Simulation summary

With DD-PBE0 on HSE06 geometries, we obtain for the C–Mg complex (C_O–Mg_Ga) in beta-Ga2O3 (charge +2, spin 1/2, on the O site with 3 Ga at a mean 1.91 Å and the Ga site with 6 O at a mean 2.00 Å, about C1 symmetry, nucleus: Mg with 5 O at 1.95 to 2.11 Å, part of the defect, 3.64 Å from the atom with the most spin) a ²⁵Mg quadrupolar coupling constant CQ of 13.2 MHz and a Voronoi atomic spin population ρ of 0.007 electrons.
Calculations on Hf dissolved in cubic ruthenium silicide (RuSi) [Pm-3m] (chemical potentials bounded by the elemental phases or spontaneous vacancy formation, competing compounds not considered) with optB86b-vdW on r2SCAN geometries (remark: the same calculation in r2SCAN missed its lab check) yield an equilibrium activation energy Q for diffusion via Si vacancies in the Ru-rich limit, measured from its lowest-energy site of 3.49 eV and an equilibrium activation energy for diffusion by the Si vacancy mechanism, relative to its most stable site (Si-rich limit) of 4.09 eV.
With r2SCAN, we obtain for an O atom (neighbours Ga at 1.88 Å (which has 4 O), Ga at 1.91 Å (4 O), Zn at 1.93 Å (3 O); 2.98 Å from the defect) at an O vacancy (charge +2; the missing O was bonded to 2 Ga and 1 Zn; nearest metals Zn at 2.6 Å, Zn at 3.0 Å, Ga at 3.1 Å, Ga at 3.2 Å and Ga at 3.6 Å) in amorphous Ga-Zn mixed oxide with a molar Ga-to-Zn ratio of 2:1 (remark: not checked against measurements; a learned potential made the glass; without the cell's charged background, about 0.2 eV higher per unit of positive charge; with the core hole its sign may differ) an initial-state O 1s core-level binding energy shift relative to the O average in the defect-free film of 0.96 eV and an initial-state O 1s core-level binding energy shift relative to the same atom in the defect-free structure of 0.69 eV.
Calculations on the band of the antisymmetric C-H stretch of CH3 bonded to N (the lower in wavenumber of 2 such; 7 modes per cell) at the reacting site after the step Mg-O-H* + Hf(NMe2)4 → Mg-O-Hf(NMe2)3* + HNMe2 (earlier: MgCp2 binds at O-H and loses Cp as CpH, then H2O replaces the grafted group's Cp with OH, releasing CpH) on (101)-oriented alpha-cristobalite SiO2 with 4.9 Q3 Si-OH surface sites per nm² (cell covering 1.6 square nanometres) with PBEsol (remark: the product may have lower forms) yield a ⟨d⟩ of the stretching bonds of 1.111 Å.
With RPBE, we obtain for Cu grain boundary diffusion along the Σ9 (221)[1-10] symmetric tilt boundary in fcc Rh (remark: the same calculation in r2SCAN missed its lab check) a migration barrier of the Cu_Rh–V_Rh complex in the [1-10] direction of 0.81 eV, a migration barrier of the Cu_Rh–V_Rh complex in the [11-4] direction of 0.83 eV, a Cu interstitial/interstitialcy migration energy, [1-10] direction of 0.80 eV and a Cu interstitial/interstitialcy migration energy, [11-4] direction of 1.72 eV.
Calculations on hydrogen transfer to the surface (Si3H8* → SiH3SiHSiH3* + H*) on tetragonal WSi2(112) with Si termination and an initial Si adatom density of 14.5 nm⁻² (1.24 nm² of surface per periodic cell) with r2SCAN+rVV10//rev-vdW-DF2 (remark: not checked against measurements; the surface itself rearranges; the layer rearranges into a lower form than its reference; an adsorbed state may be short-lived; the search may have missed a lower arrangement of the layer) yield an energy of reaction with all species adsorbed separately of -1.41 eV.
Calculations on the band of the C-H stretch of CH bonded to two C and Ru (the higher in wavenumber of 2 such; 3 modes per cell) at the reacting site after the step aniline → NHPh* + H* (aniline dissociates at a bond to H) on bare Ru(0001) (1.0 nm² cell) with PBEsol (remark: not checked against measurements; the product may have lower forms) yield an integrated IR absorption intensity per cell, polarised along the surface normal of 0.4 km/mol.
Calculations on the Hf–Zr complex (Hf_La–Zr_La) in hexagonal La2O3 [P-3m1] (charge 0, on the O site with 4 La at 2.37 to 2.45 Å, atom: Zr with 5 O at 2.08 to 2.18 Å, part of the defect) with r2SCAN ΔSCF (remark: such values missed their lab check, which had only other elements) yield a Zr 3d BE shift referenced to the zirconium-on-lanthanum defect with charge +1 of -1.64 eV, a Zr 3d BE shift due to initial-state effects, relative to the Zr-on-La defect at q = +1 of -0.91 eV and a core-hole screening contribution to the Zr 3d binding-energy shift with respect to substitutional Zr_La with charge +1 of -0.73 eV.
Calculations on one Cl atom replacing one O atom in amorphous In-Ga oxide (In:Ga atomic ratio 1:5) (at the position of a host O atom formerly bound to Ga (1.85 Å), Ga (1.90 Å) and Ga (1.91 Å)) with HSE06 (relaxed in HSE06) (remark: a learned potential made the glass; not checked against measurements; one site in one model; includes a lasting rearrangement of the glass) yield a (1+/1−) level's depth below the conduction band minimum of -0.48 eV.
With B2GP-PLYP-D3(BJ)//ωB97X-D3(BJ), we obtain for the gas-phase dissociative electron attachment e⁻ + CoCp(C2Me2)(CO) → Co(C2Me2)(CO) + Cp⁻ (C2Me2: 2-butyne) (remark: not checked against measurements; the double hybrid and the other functionals disagree; spin-contaminated; an electronic state is unsure) a thermodynamic energy threshold E_thr at 0 K of 2.93 eV.
Calculations on the vapor-phase conversion of TaHCl4 and BH3 into TaH2Cl3 and BH2Cl by exchange of ligands with ωB97X-D3(BJ) yield an entropy of reaction at 298 K and 1 bar of 17.0 J/(mol K) and a change in zero-point energy on reaction of 2.6 kJ mol⁻¹.
With RPBE//r2SCAN+rVV10, we obtain for the reaction O-H* + AlMe2(OiPr) → O-AlMe(OiPr)* + CH4 (first ligand exchange) on wurtzite ZnO(10-10), hydroxylated with 3.0 nm⁻² terminal OH, 3.0 nm⁻² bridging OH and 3.0 nm⁻² H2O (cell cross-section 1.34 nm² parallel to the surface) (remark: r2SCAN+rVV10 missed its lab check on barriers) a ΔE‡ (from the adsorbed state) of 0.97 eV, an ETS relative to separated reactants of 0.41 eV and a reverse reaction barrier relative to the adsorbed product state of 1.31 eV.